the reaction RuO(EtCp)* → Ru(EtCp)* + O* on Ru(10-11) was studied in harmonic transition-state theory on rev-vdW-DF2 (remark: this method missed its lab check on barriers), where its log10 of the forward rate constant in s⁻¹ (200 °C) equals 11.1, its log10 of the forward rate constant in s⁻¹ (300 °C) equals 11.4, its log10 of the forward rate constant in s⁻¹ (400 °C) equals 11.6 and its log10 of the backward rate constant in s⁻¹ (300 °C, per site at unit coverages) equals 6.5.
SiCl(CH₃)₂* → SiClCH₃* + CH₃* on Ir(111) was studied in harmonic transition-state theory on optB88-vdW//rev-vdW-DF2 (remark: the same calculation in rev-vdW-DF2 missed its lab check on barriers), where its log10 of the forward rate constant in s⁻¹ (200 °C) equals 5.8, its log10 of the forward rate constant in s⁻¹ (300 °C) equals 6.9, its log10 of the forward rate constant in s⁻¹ (400 °C) equals 7.7 and its log10 of the backward rate constant in s⁻¹ (300 °C, per site at unit coverages) equals 4.2.
the reaction CoCp(CO)* → Co(CO)* + (Cp)* on Co/Si-terminated CoSi(100) was studied in harmonic transition-state theory on rev-vdW-DF2 (remark: this method missed its lab check on barriers), where its log10 of the forward rate constant in s⁻¹ (200 °C) equals 0.5, its log10 of the forward rate constant in s⁻¹ (300 °C) equals 2.8, its log10 of the forward rate constant in s⁻¹ (400 °C) equals 4.5 and its log10 of the backward rate constant in s⁻¹ (300 °C, per site at unit coverages) equals 9.9.
TaNF$_{4}$* dissociation into TaF$_{4}$* and N* on the N-terminated ε-TaN(10$\bar{1}$1) surface was studied in harmonic transition-state theory on optB88-vdW//rev-vdW-DF2 (remark: the same calculation in rev-vdW-DF2 missed its lab check on barriers; the saddle has no imaginary mode on a rigid slab; the barrier may be too low, as DFT didn't follow the whole path), where its log10 of the forward rate constant in s⁻¹ (200 °C) equals -1.4, its log10 of the forward rate constant in s⁻¹ (300 °C) equals 1.1, its log10 of the forward rate constant in s⁻¹ (400 °C) equals 2.9 and its log10 of the backward rate constant in s⁻¹ (300 °C, per site at unit coverages) equals 4.6.
SiCl* dissociation to Cl* and Si* on the Mo(111) surface was studied in harmonic transition-state theory on optB88-vdW//rev-vdW-DF2 (remark: the same calculation in rev-vdW-DF2 missed its lab check on barriers; no saddle was found on the path), where its log10 of the forward rate constant in s⁻¹ (200 °C) equals 13.0, its log10 of the forward rate constant in s⁻¹ (300 °C) equals 13.1, its log10 of the forward rate constant in s⁻¹ (400 °C) equals 13.1 and its log10 of the backward rate constant in s⁻¹ (300 °C, per site at unit coverages) equals 2.0.
*CCN → *C2 + *N on TaSi$_{2}$(10$\bar{1}$2) (Si-terminated) was studied in harmonic transition-state theory on rev-vdW-DF2 (remark: this method missed its lab check on barriers; the surface itself rearranges), where its log10 of the forward rate constant in s⁻¹ (200 °C) equals 0.8, its log10 of the forward rate constant in s⁻¹ (300 °C) equals 2.9, its log10 of the forward rate constant in s⁻¹ (400 °C) equals 4.4 and its log10 of the backward rate constant in s⁻¹ (300 °C, per site at unit coverages) equals -0.1.
the reaction TiI* → Ti* + I* on Si-terminated TiSi(210) (axes b < c < a) was studied in harmonic transition-state theory on rev-vdW-DF2 (remark: this method missed its lab check on barriers), where its log10 of the forward rate constant in s⁻¹ (200 °C) equals 2.1, its log10 of the forward rate constant in s⁻¹ (300 °C) equals 3.8, its log10 of the forward rate constant in s⁻¹ (400 °C) equals 5.1 and its log10 of the backward rate constant in s⁻¹ (300 °C, per site at unit coverages) equals 12.6.
Within harmonic transition-state theory on optB88-vdW//rev-vdW-DF2, the reaction cyclo[C(CH2CH3)(SiCl3)CHCHCHCH]* → (EtCp)* + SiCl3* on Ni/Si-terminated NiSi(111) (remark: the same calculation in rev-vdW-DF2 missed its lab check on barriers; a lower path, on which other bonds change too, may exist) is found to have a log10 of the forward rate constant in s⁻¹ (200 °C) of -1.8, a log10 of the forward rate constant in s⁻¹ (300 °C) of 1.3, a log10 of the forward rate constant in s⁻¹ (400 °C) of 3.5, a log10 of the backward rate constant in s⁻¹ (300 °C, per site at unit coverages) of -10.9 and a log10 of the reaction probability per collision from the gas (300 °C) of -3.7.
the step Al(acac)Cl$_{2}$_ad → Al(acac)Cl_ad + Cl_ad on the Al/Ni-terminated NiAl(110) slab (acac: acetylacetonate) was studied in harmonic transition-state theory on RPBE//rev-vdW-DF2 (remark: the reactant is unbound in this method, so this means little), where its log10 of the forward rate constant in s⁻¹ (200 °C) equals 13.0, its log10 of the forward rate constant in s⁻¹ (300 °C) equals 13.0 and its log10 of the forward rate constant in s⁻¹ (400 °C) equals 12.9.
Within harmonic transition-state theory on RPBE//rev-vdW-DF2, the splitting of surface-bound SiI$_{2}$N(C(CH$_{3}$)(NCH$_{3}$))(CH$_{3}$) into surface-bound SiIN(C(CH$_{3}$)(NCH$_{3}$))(CH$_{3}$) and one iodine adatom on the Ni-terminated (100) face of δ-phase Ni$_{2}$Si (unit cell with b < a < c) is found to have a log10 of the forward rate constant in s⁻¹ (200 °C) of 11.5, a log10 of the forward rate constant in s⁻¹ (300 °C) of 11.7 and a log10 of the forward rate constant in s⁻¹ (400 °C) of 11.8.
Within harmonic transition-state theory on RPBE//rev-vdW-DF2, the reaction Co(CH3C(O)CHC(CH2)O)* → Co* + CH3C(O)CHC(CH2)O* on Co(0001) is found to have a log10 of the forward rate constant in s⁻¹ (200 °C) of 4.8, a log10 of the forward rate constant in s⁻¹ (300 °C) of 6.1, a log10 of the forward rate constant in s⁻¹ (400 °C) of 7.0 and a log10 of the backward rate constant in s⁻¹ (300 °C, per site at unit coverages) of 9.4.
Within harmonic transition-state theory on rev-vdW-DF2, the reaction Co(tmeda)Cl2* + SiH3* → Co(tmeda)Cl* + SiH3Cl* on Si-terminated CoSi2(111) (tmeda: tetramethylethylenediamine) (remark: this method missed its lab check on barriers; only an estimate, as no saddle converged) is found to have a log10 of the forward rate constant in s⁻¹ (200 °C, per site at unit coverages) of 10.2, a log10 of the forward rate constant in s⁻¹ (300 °C, per site at unit coverages) of 10.2, a log10 of the forward rate constant in s⁻¹ (400 °C, per site at unit coverages) of 10.2 and a log10 of the backward rate constant in s⁻¹ (300 °C, per site at unit coverages) of 9.8.